According to SOGGA, the (11-20) facet of rhombohedral SrCuBi intermetallic [#160] (9.1 Å thick film) has an E_vac − E_VBM of 3.37 eV.